With r2SCAN+rVV10, we obtain for a Sb2Te3(301) slab (space group Pnma) a surface energy of 0.2 J/m².
With PBE0, we obtain for Pb2ZrTiO6 (space group P4mm) a computed band gap of 4.1 eV.
With Boltzmann equation in the hybrid HSE06, we obtain for NaP4N7 (space group C2/c) a share of the lattice thermal conductivity that is tunnelling between modes at 300 K by the Boltzmann equation in HSE06 of 2.90 %, a ratio of the best direction's lattice thermal conductivity to the worst's at 300 K by the Boltzmann equation in HSE06 of 2.64, a lattice thermal conductivity in its worst direction at 300 K by the Boltzmann equation in HSE06 of 10.89 W/(m K), a mean width of the phonons, as a share of their frequency, at 300 K by the Boltzmann equation in HSE06 of 0.89 % and a mean lattice thermal conductivity in HSE06 at 300 K of 18.7 W/(m K).
With r2SCAN meta-GGA, we obtain for the (001) surface of Sr2IrO4 (space group I41/acd) a surface energy of 0.7 J/m².
Calculations on Li2NiO3 (space group C2/m) (temperature: 600, carriers: holes, doping: 19) with r2SCAN+U yield a polar phonon's effective energy of 64 meV and a longitudinal modulus, as AMSET was given it of 256 GPa.
Calculations on an Y2Zn15Ga2(21-31) slab (space group R-3m) with r2SCAN meta-GGA yield a surface energy of 1.1 J/m².
With HSE06 hybrid DFT, we obtain for RbCuO (space group I4/mmm) a computed least direct gap of 2.78 eV.
With r2SCAN meta-GGA, we obtain for Ca2Au3Ga2 (space group Cmcm) a formation energy of -0.7 eV per atom.
Calculations on Ca3SbBO3 (space group P63/mmc) (gap: G0W0, wavelength: 589, thickness: 500) with r2SCAN with independent particles and G0W0's gap, where absorption reaches 1 per μm (remark: by direct transitions alone, 0.22 eV above the indirect gap) yield a photon energy at which absorption reaches 1 per μm of 3.87 eV.
With Boltzmann equation in the hybrid HSE06, we obtain for MgMnTe2 (space group P-4m2) (temperature: 300) (remark: without scattering by spins) a mean lattice thermal conductivity at 300 K by the Boltzmann equation in HSE06 of 12.18 W/(m K), a lattice thermal conductivity in its worst direction at 300 K by the Boltzmann equation in HSE06 of 11.83 W/(m K) and a ratio of the best direction's lattice thermal conductivity to the worst's at 300 K by the Boltzmann equation in HSE06 of 1.09.
Calculations on Zr6CuBi2 (space group P-62m) with r2SCAN meta-GGA yield a bulk modulus of 110 GPa.
With Boltzmann equation in PBEsol, we obtain for Cd3MnTe4 (space group I-42m) (temperature: 300) a mean width of the phonons, as a share of their frequency, at 300 K by the Boltzmann equation in PBEsol of 2.17 % and a share of the lattice thermal conductivity that is tunnelling between modes at 300 K by the Boltzmann equation in PBEsol of 1.90 %.
Calculations on a Bi2ScS4Br(001) slab (space group C2/m) with r2SCAN+rVV10 yield a surface energy of 0.4 J/m².
With r2SCAN+rVV10, we obtain for NaZn4As3 (space group R-3m) a shear modulus of 31 GPa and a Young's modulus of 77 GPa.
Calculations on HgInAsSe (space group R3m) with Boltzmann equation in r2SCAN+rVV10 (remark: without scattering by electrons) yield a ratio of the best direction's lattice thermal conductivity to the worst's at 300 K by the Boltzmann equation in r2SCAN of 1.67, a lattice thermal conductivity in its worst direction at 300 K by the Boltzmann equation in r2SCAN of 1.01 W/(m K), a mean lattice thermal conductivity at 300 K by the Boltzmann equation in r2SCAN of 1.46 W/(m K) and a mean lattice thermal conductivity in r2SCAN with dispersion forces at 300 K in grains of 20 nm of 0.880 W/(m K).
Calculations on SrCrTeO6 (space group P312) with r2SCAN meta-GGA yield a largest atomic moment of 1.63 μB and a magnetisation of 0.00 T.